First-principles data

Compound; Functional; Remark; Result
non-crystalline SiO2-P2O5 (molar ratio 89.5:10.5); r2SCAN+rVV10; a learned potential made the glass; "density ρ 2.301 g/cm^3; Young's modulus (Y) 62.7 GPa; ⟨CN_cation⟩ 4.03; average nearest-neighbor bond length 1.610 Å; per-atom formation energy -2.81 eV/atom"
non-crystalline TiO2-WO3-ZrO2 (molar ratio 85:8:7); r2SCAN+rVV10; a learned potential made the glass; "density ρ 4.377 g/cm^3; Young's modulus (Y) 112 GPa; ⟨CN_cation⟩ 5.62; average nearest-neighbor bond length 1.942 Å; per-atom formation energy -3.20 eV/atom"
amorphous Si61Y39 oxide; r2SCAN with HSE06's shift; a learned potential made the glass; "computed Tauc bandgap E_g 6.45 eV; RI at 633 nm 1.687"
amorphous B58N29C8H5 at 2.771 g/cm³; r2SCAN+rVV10; a learned potential made the glass; "Young's modulus (Y) 415 GPa; ⟨CN⟩ 4.12; average nearest-neighbor bond length 1.614 Å; per-atom formation energy -0.390 eV/atom; P 6.9 GPa"
amorphous N40Si30B15H15 at 2.541 g/cm³; r2SCAN with HSE06's shift; "a learned potential made the glass; this method failed a lab check: refractive index"; RI at 633 nm 2.273
non-crystalline Si0.89Y0.06Al0.05O0.29N1.1; DFT (r2SCAN); a learned potential made the glass; static dielectric constant 8.57
non-crystalline SiO2-Al2O3-CaO (molar ratio 71.4:9.9:18.7); r2SCAN+rVV10; a learned potential made the glass; "density ρ 2.535 g/cm^3; Young's modulus (Y) 66.1 GPa; ⟨CN_cation⟩ 4.38; average nearest-neighbor bond length 1.837 Å; per-atom formation energy -3.08 eV/atom"
non-crystalline In2O3-SnO2-Ga2O3 (40 mol% SnO2 and 16.8 mol% Ga2O3, balance In2O3); r2SCAN+rVV10; a learned potential made the glass; "density ρ 6.543 g/cm^3; Young's modulus (Y) 119 GPa; ⟨CN_cation⟩ 5.50; average nearest-neighbor bond length 2.092 Å; per-atom formation energy -1.83 eV/atom"